HgBr2 in Pnma
functional: r2SCAN+rVV10
net magnetic moment μ: 0.0 μB per atom

CsHClF in Ima2
functional: r2SCAN meta-GGA
net magnetic moment μ: 0.0 μB per atom

K2PtAs2Se6 in P-3
functional: r2SCAN+rVV10
net magnetic moment μ: 0.0 μB per atom

μ-W₆Fe₇
functional: r2SCAN meta-GGA
net magnetic moment μ: 0.0 μB per atom

In7GeIrO8 in F-43m
functional: r2SCAN meta-GGA
net magnetic moment μ: 0.0 μB per atom

Tl4Te3S8 in R32
functional: DFT (PBE)
net magnetic moment μ: 0.0 μB per atom

VWCl₅ in C2/m
functional: r2SCAN+U+rVV10
net magnetic moment μ: 0.0 μB per atom

RuAuCd₂H₂ in P4/mmm
functional: r2SCAN meta-GGA
net magnetic moment μ: 0.0 μB per atom